First-principles data

O on C's site next to interstitial H in 4H-SiC (P63mc) (on the quasi-cubic site of C, net spin 0 μB at charge +1 and 1 μB at charge 0, in a metastable form at charge +1) was studied in DD-r²SCAN + one-dimensional multiphonon theory with HSE06 coupling (remark: the carrier changes its orbital on the way; from an extrapolated curve; near or past the s-wave limit, so it only shows fast capture; such values missed their lab check badly, and real capture can be far faster), where its electron-capture cross section of the +1 charge state at 300 K, direct multiphonon process equals 2.2e-13 cm². Ge on Ga's site next to Mn on Ga's site in wurtzite GaN (P63mc) (net spin 4 μB at charge +1 and 5 μB at charge 0) was studied in HSE06 + one-dimensional multiphonon theory (remark: from an extrapolated curve; such values missed their lab check badly, and real capture can be far faster), where its direct multiphonon hole capture cross-section at 300 K, charge state 0 equals 4.1e-17 cm², its direct multiphonon hole capture cross-section at 150 K, charge state 0 equals 4e-17 cm², its direct multiphonon hole capture cross-section at 450 K, charge state 0 equals 5.3e-17 cm², its hole trapping coefficient at 300 K via direct multiphonon emission, trap charge state 0 prior to capture equals 4.1e-10 cm³/s and its thermal activation energy of σ_p near 300 K, hole capture by the defect in charge state 0 equals 0.01 eV. The V_{Ga}–W_{In} pair in InGaZnO₄ (P2/m, No. 10) (with an ordered cation distribution, In sublattice site surrounded by 6 O at 2.19 Å on average, net spin moment 2 μB when the charge is +2 and 1 μB when it is +1) was studied in DD-r²SCAN + one-dimensional multiphonon theory with HSE06 coupling (remark: from an extrapolated curve; other routes probably dominate; such values missed their lab check badly, and real capture can be far faster), where its electron-capture cross section of the +2 charge state at 300 K, direct multiphonon process equals 3.8e-19 cm². N on Si's site next to Sn on Si's site in diamond cubic Si (Fd-3m) (net spin 0 μB at charge +1 and 1 μB at charge 0) was studied in HSE06 + one-dimensional multiphonon theory (remark: such values missed their lab check badly, and real capture can be far faster), where its direct multiphonon hole capture cross-section at 300 K, charge state 0 equals 7.4e-17 cm², its direct multiphonon hole capture cross-section at 150 K, charge state 0 equals 1.1e-17 cm², its direct multiphonon hole capture cross-section at 450 K, charge state 0 equals 1.9e-16 cm², its hole trapping coefficient at 300 K via direct multiphonon emission, trap charge state 0 prior to capture equals 1.2e-09 cm³/s and its thermal activation energy of σ_p near 300 K, hole capture by the defect in charge state 0 equals 0.07 eV. Within HSE06 + one-dimensional multiphonon theory, C on O's site next to a vacancy of O in monoclinic HfO2 (P21/c) (on the O site with 4 Hf neighbours at a mean 2.20 Å and the O site with 3 Hf neighbours at a mean 2.08 Å, net spin 1 μB at charge +1 and 0 μB at charge 0) (remark: one charge is never the lowest (negative U); the host also self-traps holes; from an extrapolated curve; such values missed their lab check badly, and real capture can be far faster) is found to have a direct multiphonon hole capture cross-section at 300 K, charge state 0 of 5.9e-21 cm², a direct multiphonon hole capture cross-section at 150 K, charge state 0 of 1.2e-21 cm², a direct multiphonon hole capture cross-section at 450 K, charge state 0 of 3e-20 cm², a hole trapping coefficient at 300 K via direct multiphonon emission, trap charge state 0 prior to capture of 3.9e-14 cm³/s and a thermal activation energy of σ_p near 300 K, hole capture by the defect in charge state 0 of 0.09 eV. C on As's site next to a vacancy of As in zinc-blende GaAs (F-43m) (net spin 0 μB at charge 0 and 1 μB at charge -1, in a metastable form at charge 0) was studied in HISS + one-dimensional multiphonon theory with HSE06 coupling (remark: one charge is never the lowest (negative U); such values missed their lab check badly, and real capture can be far faster), where its electron-capture cross section of the 0 charge state at 300 K, direct multiphonon process equals 3.3e-15 cm². Within r²SCAN + one-dimensional multiphonon theory with HSE06 coupling, As on O's site in monoclinic ZrO2 (P21/c) (on the O site with 4 Zr neighbours at a mean 2.21 Å, net spin 0 μB at charge +5 and 1 μB at charge +4, in a metastable form at charge +5) (remark: it has rearranged away from the named sites; one charge is never the lowest (negative U); an unsure charge correction; the carrier changes its orbital on the way; the host also self-traps holes; the repulsion is overstated; such values missed their lab check badly, and real capture can be far faster) is found to have a direct multiphonon hole capture cross-section at 300 K, charge state +4 of 1.8e-23 cm². Within DD-r²SCAN + one-dimensional multiphonon theory with HSE06 coupling, the Hᵢ–V_{Ga} pair in β-Ga₂O₃ (on Ga bonded to 4 O at 1.84 Å on average, magnetization 1 μB per cell at charge -1 and 0 μB per cell at charge -2, not the lowest-energy form at charge -2) (remark: the host also self-traps holes; from an extrapolated curve; other routes probably dominate; such values missed their lab check badly, and real capture can be far faster) is found to have a direct multiphonon hole capture cross-section at 300 K, charge state -2 of 1.4e-19 cm². Within HISS + one-dimensional multiphonon theory with HSE06 coupling, Be on Al's site in α-Al2O3 (R-3c) (net spin 1 μB at charge 0 and 0 μB at charge -1) (remark: from an extrapolated curve; near or past the s-wave limit, so it only shows fast capture; such values missed their lab check badly, and real capture can be far faster) is found to have a direct multiphonon hole capture cross-section at 300 K, charge state -1 of 1.6e-13 cm². Within HISS + one-dimensional multiphonon theory with HSE06 coupling, a vacancy of N next to interstitial H in β-Si3N4 (P63/m) (on the N site with 3 Si neighbours at a mean 1.74 Å, net spin 0 μB at charge 0 and 1 μB at charge -1, in a metastable form at charge 0) (remark: one charge is never the lowest (negative U); one vibration describes it poorly; from an extrapolated curve; depends on where the coupling is taken; such values missed their lab check badly, and real capture can be far faster) is found to have an electron-capture cross section of the 0 charge state at 300 K, direct multiphonon process of 5.5e-16 cm².